DFT results

1. wurtzite GaN, defect pair of a substitutional indium impurity at the gallium site and a substitutional calcium impurity at the gallium site: r²SCAN binding energy (positive if they attract) (Ca_Ga(0) + In_Ga(0) → Ca_Ga–In_Ga(0)) -0.03 eV, binding energy (positive if they attract) (Ca_Ga(-1) + In_Ga(0) → Ca_Ga–In_Ga(-1)) -0.05 eV